Calculated properties

Crystal, Symmetry, Theory, Compression modulus [GPa]
GeIr2Ni2Si, "P4mm, #99", GGA-PBEsol, 248
LaRu3Ta2, "P4/mmm, #123", GGA-PBEsol, 177
Hf3Zn, Pm-3m, PET-OMat-S (machine-learned potential), 105
AsBiCaO6, "P312, #149", GGA-PBEsol, 102
AlMg2NaTe4, "I-42m, #121", GGA-PBEsol, 31
BiInSe2, "R3m, #160", r²SCAN, 24
ZnCd2HgS3Se, Pm, GGA-PBEsol, 61
potassium lanthanum sulfide, "P6_3/mmc, #194", DFT-LDA, 45
LaCu3B, Pm-3m, GGA-PBEsol, 118
C2Hf4SbTe, "P-6m2, #187", PET-OMat-S (machine-learned potential), 143
SrMg5P4, P-3m1, GGA-PBEsol, 61
RuCuAl6, Cmmm, GGA-PBEsol, 104